Calculated properties

Crystal & Space group & Functional & Band gap by r2SCAN with spin-orbit coupling [eV] & Topological band gap by r2SCAN [eV] \\
\hline
orthorhombic Na5Pb2H & Immm & r2SCAN with spin-orbit coupling & 0.00 & 0.00 \\
CoIrO2 & R-3m & r2SCAN with spin-orbit coupling & 0.00 & 0.00 \\
rhombohedral La2OsI2 & R-3m & r2SCAN with spin-orbit coupling & 0.12 & 0.00 \\
IrTeI & Pmmn & r2SCAN with spin-orbit coupling & 0.00 & 0.00 \\